Computed values

According to r2SCAN meta-GGA, Ca2BiS [R-3m] has a DOS within ~0.2 eV of E_F of 0.322 states/eV per atom and an average band velocity magnitude at E_F of 6.161 10⁵ m/s. At the BEEF-vdW level, a slab model of the (110) surface of ScZr4N5 (film thickness ~10 Å, {210}-oriented with respect to the parent cubic axes, P in place of the outermost N) shows a DOS within ~0.2 eV of E_F of 0.369 states/eV per atom. At the PBEsol+SOC level, the (110) surface of Rh3CoGa4 [P4/mmm] (4.2 Å film) shows a DOS within ~0.2 eV of E_F of 0.908 states/eV per atom, a largest on-site spin moment of 1.209 μB and a maximum absolute m_orb over all atomic sites of 0.132 μB. At the DFT (PBEsol) level, a slab model of the (10-11) surface of Fe3SnGe (thickness: approx. 8 Å, indexing: ordered cell) shows a DOS within ~0.2 eV of E_F of 0.790 states/eV per atom, a DOS spin polarization near E_F of -8.14 % and a largest on-site spin moment of 2.175 μB. According to HISS, a slab model of the (001) surface of Au6Ag5In (thickness ≈ 12 Å, indexed as {110} in the underlying tetragonal cell) (remark: doubtful) has a DOS within ~0.2 eV of E_F of 0.256 states/eV per atom. At the r2SCAN meta-GGA level, the (0 1 0) surface of TaPd2 [Immm] (film thickness 9.6 Å) shows a DOS within ~0.2 eV of E_F of 0.713 states/eV per atom. According to r2SCAN+SOC, LaRhPF [P4/nmm] has a DOS within ~0.2 eV of E_F of 0.365 states/eV per atom. According to r2SCAN meta-GGA, the (1 1 0) surface of RhAu2Zn3 [P4/mmm] (film thickness 6.4 Å) (remark: doubtful) has a DOS within ~0.2 eV of E_F of 0.286 states/eV per atom. According to BEEF-vdW, GaAl2N2P [P3m1] has a DOS within ~0.2 eV of E_F of 0.067 states/eV per atom. According to DFT (PBEsol), the (3 1 1) surface of L12 Au3Cu (film thickness 6.0 Å) (remark: doubtful) has a DOS within ~0.2 eV of E_F of 0.365 states/eV per atom. At the vdW-DF3-opt1 level, the (1 0 0) surface of BaSc2As2 [I4/mmm] (film thickness 4.4 Å) shows a DOS within ~0.2 eV of E_F of 1.317 states/eV per atom. At the TASK level, the (11-20) surface of SrPdSb [P-6m2] (film thickness 4.5 Å) shows a DOS within ~0.2 eV of E_F of 0.993 states/eV per atom. According to WC, PtAu3 [Pmmm] has a DOS within ~0.2 eV of E_F of 0.391 states/eV per atom and an average band velocity magnitude at E_F of 7.519 10⁵ m/s. At the DFT (PBEsol) level, the (11-20) surface of NbV2C2 [R-3m] (film thickness 9.0 Å) shows a DOS within ~0.2 eV of E_F of 0.708 states/eV per atom. According to r2SCAN meta-GGA, IrCo2Cu2Al5 [C2/m] has a DOS within ~0.2 eV of E_F of 0.441 states/eV per atom. According to DFT-LDA, a (10-10) film of Sr2Pt3Zn6 (about 13 Å thick (on the ordered crystal's own axes)) has a DOS within ~0.2 eV of E_F of 0.414 states/eV per atom. According to DFT (PBEsol), the (0 0 1) surface of HfCoSi2 [Cmcm] (film thickness 7.8 Å) has a DOS within ~0.2 eV of E_F of 0.533 states/eV per atom. According to optB88-vdW, RuRh3 [Pm-3m] has a DOS within ~0.2 eV of E_F of 1.164 states/eV per atom and an average band velocity magnitude at E_F of 5.177 10⁵ m/s. According to DFT-LDA, the (1 0 0) surface of NbRhNi [Amm2] (film thickness 17.3 Å) has a DOS within ~0.2 eV of E_F of 0.697 states/eV per atom. According to optB86b-vdW, a two-dimensional crystal of VSnS4 [Pmn21] (2 monolayers) (remark: doubtful: the cells may differ in a second way, such as a distortion that only some of them made, so their differences needn't come from the stated change) has a DOS within ~0.2 eV of E_F of 0.409 states/eV per atom. According to mBEEF, the (10-10) surface of Sc2Au3In [P-3m1] (film thickness 8.2 Å) has a DOS within ~0.2 eV of E_F of 0.531 states/eV per atom. At the DFT (PBEsol) level, the (0001) surface of Ta2W5 [R-3m] (film thickness 6.4 Å) shows a DOS within ~0.2 eV of E_F of 1.031 states/eV per atom. According to DFT (PBEsol), the (0001) surface of Au2Cu3 [R-3m] (film thickness 10.7 Å) has a DOS within ~0.2 eV of E_F of 0.287 states/eV per atom. According to HSE06 hybrid DFT, the (1 0 0) surface of Si2C [I-4m2] (film thickness 8.1 Å) has a DOS within ~0.2 eV of E_F of 0.129 states/eV per atom.